| formula | symmetry | system | functional | result |
|---|---|---|---|---|
| ordered SnZr0.5Ti0.5O3 | P4/mmm | - | GGA-PBEsol | a 4.033 Å; c-axis lattice parameter 7.988 Å; crystal density 6.038 g/cm³; mean NN distance 2.129 Å; minimum distance from Sn to any other atom 2.754 Å |
| Ga5BAs6 | P3m1 | - | GGA-PBEsol | E_form -0.2 eV/atom |
| GeSb2STe3 | - | 2D sheet, +1.5% uniaxial strain in its plane, at right angles to a shortest lattice vector | r²SCAN | mean NN distance 2.847 Å; distance between the outermost atomic planes 10.88 Å; shortest S–neighbor distance in the first coordination shell 2.649 Å; longest S bond length in the first coordination shell 2.826 Å; in-plane strain perpendicular to the loading direction -0.712 % |
| ordered CoRuGe0.5Si1.5 | Pm | - | SevenNet-l3i5 (machine-learned potential) | G_VRH 68.43 GPa; Young's modulus (Voigt–Reuss–Hill average) 182.7 GPa |